First-principles data

We ran HSE06 on Al,Sc-codoped polar orthorhombic (Pca2_1) ZrO2 with Al on 6.25% and Sc on 6.25% of the cation sites and compensating vacancies on 3.12% of the O sites (stress-free, one quasi-random Zr28Al2Sc2O62 cell) (remark: not checked against measurements; the polar phase is strongly distorted; a more distorted form of the stress-free polar phase is lower) and found that its a is 5.247 Å, its cell length b is 5.050 Å and its unit-cell edge c is 5.080 Å.
When As substituting for Si at the coincidence interface of tetragonal MoSi2(110) with Si-terminated 3C-SiC(111) (one solute atom per 0.71 nm², matched at 4:9 surface cells, rotated by 0.1°, SiC strained by -2% and -2.3%) is calculated with RPBE (remark: the same calculation in r2SCAN missed its lab check; an idealized interface, with no sites tried inside the SiC), the Rice-Wang strengthening energy per solute atom (positive = strengthening, negative = embrittling), solute remaining on the MoSi2 surface is -0.20 eV.
We ran r²SCAN on Pd at the Mg position in magnesia (MgO) (in its lowest form at each charge) (remark: not checked against measurements) and found that its relaxation volume of the defect with charge -1, electron chemical potential at the VBM is 10.4 Å^3 and its relaxation volume in charge state -1 with the Fermi level at the conduction band minimum is 0.6 Å^3.
We ran r²SCAN on Ru at the Si position in 3C-silicon carbide (#216) (neutral) and found that its on-site IFC of Ru (isotropic) is 20.1 eV/Å².
We ran PBEsol ΔSCF on r2SCAN+rVV10 geometries on a surface Al atom (bonded to 6 Ni and 2 Al, and to F and N of the adsorbate; 0.3 Å above the adsorbate-free surface's top heavy atom) beside reacted NF3 (split into N (on Al and Ni) and 3 × F (on Al)) on bare NiAl(110) surface (coverage 1.08 per nm²) (remark: its lab check passed, but had no case like this; its calibration, in a metal, may not carry over; other products may be lower) and found that its E_B(Al 2p3/2) (E_F = 0, calibrated to one experimental line) is 73.09 eV.
When an O atom (bonded to 3 In and 1 Ga; 3.33 Å from the defect) at an O vacancy (charge 0; the missing O was bonded to 3 In; nearest metals In at 1.8 Å, In at 2.3 Å, In at 2.3 Å, Ga at 3.6 Å and Zn at 3.6 Å) in low-density a-InGaZnO4 (ρ = 5.53 g/cm³) is calculated with HSE06 on r2SCAN geometries (remark: such values missed their lab check; a learned potential made the glass), the electric quadrupole coupling constant C_Q of the O-17 nucleus is -3.26 MHz.
We ran r2SCAN+rVV10 on wurtzite AlN with Zn on 25% of the cation sites and Mo on 8.33% of the cation sites (stress-free, one quasi-random Al32Zn12Mo4N48 cell) and found that its V per cation is 22.07 Å^3, its lattice parameter ratio c/a is 1.601 and its average internal parameter u is 0.3791.
We ran r2SCAN+rVV10//rev-vdW-DF2 on C6* (chain) → CCCCC* + C* on Rh(111) (chain-C6: a chain of bare carbon atoms) (remark: not checked against measurements; the slab's lower magnetic state isn't used) and found that its reaction energy relative to isolated adsorbed species, without coadsorbate interactions is -0.34 eV.